Computed values

1. AlGaO3 in No. 148, (0001)-oriented surface, film thickness 17.7 Å: DFT-PBEsol mean distance to the nearest neighbour 1.868 Å, distance between the film's outermost nuclei 15.73 Å, shortest distance between two atoms 1.775 Å
2. GaAlNP in P3m1, (11-20) surface, 5.2 Å film: DFT (LDA) mean distance to the nearest neighbour 2.013 Å, distance between the film's outermost nuclei 4.357 Å, shortest distance between two atoms 1.785 Å
3. CoIrSi2 in No. 4, (0 0 1)-oriented surface, film thickness 9.3 Å: DFT-PBE mean distance to the nearest neighbour 2.359 Å, distance between the film's outermost nuclei 7.565 Å, shortest distance between two atoms 2.301 Å
4. AlInTe3 in No. 8, atomically thin sheet, 2-layer-thick film: PBE+D3(BJ) mean distance to the nearest neighbour 2.752 Å, height between the outermost atoms 16.95 Å, mean spacing of the layers 10.09 Å